{"compound": "BaPdSn2", "space_group": "Cmcm", "method": "r2SCAN", "heat of formation [eV atom⁻¹]": -0.75}
{"compound": "RbPdRhF6", "space_group": "#74", "method": "r2SCAN", "net magnetic moment μ [μ_B/atom]": 0.00}
{"compound": "BaMg2Ag2", "space_group": "#139", "method": "r2SCAN", "real relative permittivity (n² − k²) at 633 nm": -12, "imaginary relative permittivity (2nk) at 633 nm": 10}
{"compound": "Y6MgZn5", "space_group": "#71", "method": "r2SCAN", "ε2 at 3 eV excluding the intraband (Drude) term": 13, "ε2 at 5 eV excluding the intraband (Drude) term": 4.3}
{"compound": "spinel CoCr2O4", "space_group": "Fd-3m", "method": "r2SCAN+U shifted to the HSE06 gap", "direct absorption onset at α = 10 μm⁻¹ [eV]": 4.04, "absorption coefficient at 589 nm from direct transitions [per μm]": 0.00, "photovoltaic efficiency limit of a 0.5 μm film from direct optical transitions [%]": 0.1}
{"compound": "CeAg2TeO6", "space_group": "#148", "method": "r2SCAN shifted to the HSE06 gap", "static refractive index n(0)": 2.21, "high-frequency relative permittivity": 4.88, "index of refraction at 589 nm": 2.34, "long-wavelength birefringence": 0.070, "Δn(589 nm)": 0.101, "Abbe coefficient": 8.8}
{"compound": "Sc6PtP2Se3", "space_group": "C2/m", "method": "r2SCAN", "ε2 at 3 eV excluding the intraband (Drude) term": 8.8, "ε2 at 5 eV excluding the intraband (Drude) term": 10}
{"compound": "FrK5F6", "space_group": "#12", "method": "r2SCAN", "energy offset between the first and second valence bands [eV]": 0.00}